DFT results

Compound & Space group & System & Functional & Remark & Result \\
\hline
tetragonal SSe2Te2Zn5 & I-4m2 & antimony on the zinc site (SbZn) (next to 4 Te), substituted fraction x = 1/15 & hybrid DFT (HSE06) & doubtful: it includes the strain energy of another functional's geometry & substitution energy 3.45 eV \\
monoclinic LaNiS3Sc & P21/m & (010) slab, 5.6-Å-thick slab & HLE16 & - & ionization energy 4.83 eV \\
V8Zn & I4/mmm & neutral V vacancy (next to 12 V and 2 Zn), 27-atom cell & DFT (r2SCAN) & - & D(E) averaged from about 0.4 eV below to about 0.4 eV above E_F 1.248 states/eV per atom \\
hexagonal PdS2V & P-6m2 & (11-20) slab, 6.1-Å-thick slab & r²SCAN+SOC & - & work function φ 4.77 eV \\
tetragonal CrNiP2Sr & I-4m2 & neutral strontium vacancy (VSr), 25-atom supercell, referenced to the pure elements & DFT (r2SCAN) & doubtful & E_form 1.25 eV \\
monoclinic AsBr2SbSr4 & P21/m & - & DFT (PBEsol) & - & ΔH_f -1.58 eV/atom \\
MgCdZn2Te4 & R3m & (11-20) surface, 6.6 Å film & r²SCAN+D3(BJ)-ATM & - & ionization energy 5.59 eV \\
orthorhombic Hf3InTi2 & Cmmm & (010) slab, 19.8-Å-thick slab & DFT (PBEsol) & - & work function φ 4.12 eV \\
Al5Ni2Pt2Rh & - & (110) slab, thickness ≈ 8 Å, indices referred to the ordered cell, Co substituted for the outermost Pt & DFT (PBEsol) & - & average nearest-neighbor distance 2.472 angstrom; separation of the outermost nuclei along the surface normal 6.329 angstrom; nearest-neighbour separation between a substitutional atom and the host film 2.398 angstrom \\
NaH3Co2Mo2O10 & C2/m & N substituting for O (next to 1 Mo), 1 in 20 & r²SCAN+rVV10 & - & net spin magnetisation per cell 13 μB; maximum site-projected spin moment 2.761 μB \\
C15 Ni2Yb & - & neutral ytterbium vacancy (VYb), 24-atom host supercell & DFT (r2SCAN) & doubtful & D(E) averaged from about 0.4 eV below to about 0.4 eV above E_F 0.732 states/eV per atom \\
rhombohedral Ba3Bi3LiO12Sr & R-3m & - & DFT (PBEsol) & - & average volume per atom 15.0 A^3/atom \\
monoclinic COScY & C2/m & - & DFT (r2SCAN) & doubtful & direction-averaged hole mass m_h (harmonic mean) 0.658 m₀ \\
Pd3PtW2 & - & (110) slab, thickness ≈ 9 Å, indices referred to the ordered cell, Ag substituted for the outermost Pd & DFT (r2SCAN) & - & work function φ 4.96 eV \\
tetragonal Al6IrNi3Pt2 & P4mm & neutral platinum vacancy (VPt) (next to 8 Al, 1 Ni and 5 Pt), 48-atom host supercell & DFT (r2SCAN) & - & average displacement of first-nearest-neighbor atoms away from the defect site -0.075 angstrom; maximum atomic displacement in the host lattice 0.313 angstrom \\
NbNi2Zn3 & P4/mmm & (101) surface, 10.9 Å film & DFT (r2SCAN) & - & average nearest-neighbor distance 2.488 angstrom; slab thickness between the outermost nuclei 9.844 angstrom; smallest interatomic separation 2.361 angstrom \\
Heusler Co2FeGe & Fm-3m & aluminum on the cobalt site (AlCo), substituted fraction x = 1/16 & BEEF-vdW & - & D(E) averaged from about 0.4 eV below to about 0.4 eV above E_F 1.034 states/eV per atom; spin polarization around the Fermi energy -65.44 %; net spin magnetisation per cell 42.73 μB; maximum site-projected spin moment 2.872 μB \\
tetragonal AgAl3Mn2 & P4/mmm & - & DFT (r2SCAN) & - & D(E) averaged from about 0.4 eV below to about 0.4 eV above E_F 0.410 states/eV per atom; spin polarization around the Fermi energy -10.98 %; maximum site-projected spin moment 2.861 μB \\
Ag2AlF5 & - & (010) slab, around 14 Å in thickness, indices relative to the ordered structure's axes & HSEsol & - & calculated bandgap energy 2.71 eV \\
K3NaAg2As2 & Pm & Ca substituting for K (next to 4 Ag, 4 As, 4 K and 3 Na), 1 in 12 & DFT (r2SCAN) & - & unit cell dimension a 6.218 angstrom; b 5.871 angstrom; c lattice constant 6.261 angstrom; average bond length at the dopant site (15 nearest neighbors) 3.603 angstrom; relative change in volume per atom -1.451 % \\
tetragonal Au4BiPd5 & P4/mmm & (110) slab, 4.7-Å-thick slab & r²SCAN+SOC & doubtful: it includes the strain energy of another functional's geometry & surface energy per unit area 0.98 J/m^2 \\
monoclinic MnPt2Se6 & C2/m & ultrathin sheet, 2-layer stack & hybrid DFT (HSE06) & - & maximum site-projected spin moment 3.702 μB \\
monoclinic IrMo3Pt2 & P2/m & (100) slab, 4.9-Å-thick slab & DFT (PBEsol) & - & work function φ 5.22 eV \\
tetragonal Co2FeW & P4/mmm & ruthenium on the iron site (RuFe), substituted fraction x = 1/8 & DFT (r2SCAN) & - & D(E) averaged from about 0.4 eV below to about 0.4 eV above E_F 0.761 states/eV per atom \\